compound & system & method & remark & initial-state gallium 1s core-electron binding energy minus its mean value in the film without defects [eV] & initial-state Ga 1s core-level binding energy shift relative to the same atom in the defect-free structure [eV] \\
\hline
a-InGaZnO₄ (cooling rate 270 K/ps) & Ga atom (bonded to 4 O; 3.38 Å from the defect) at an O vacancy holding one H (charge -1; as H on metal; the missing O was bonded to 1 In and 2 Ga; nearest metals Ga at 1.7 Å, Ga at 1.8 Å, In at 2.5 Å, Ga at 3.4 Å and Zn at 3.4 Å) & r2SCAN meta-GGA & not checked against measurements; a learned potential made the glass; metals trap two of the electrons, and in HSE06 such forms are almost never as stable as charge +1; includes a lasting rearrangement of the glass; without the cell's charged background, about 0.2 eV higher per unit of positive charge; with the core hole its sign may differ & 0.36 & 0.03 \\